Computed values

Compound & Case & Method & Remark & ¹⁷O quadrupolar coupling constant C_Q [MHz] \\
\hline
low-density amorphous InGaZnO$_4$ (5.24 g/cm³) & O atom (bonded to 1 In, 1 Ga and 1 Zn; 3.00 Å from the defect) at an O vacancy (charge +2; the missing O was bonded to 1 In, 1 Ga and 1 Zn; nearest metals Zn at 2.2 Å, Ga at 3.0 Å, Zn at 3.4 Å, In at 3.4 Å and Zn at 3.4 Å) & HSE06 on r2SCAN geometries & such values missed their lab check; a learned potential made the glass; the structure isn't a minimum in HSE06; includes a lasting rearrangement of the glass & 6.43 \\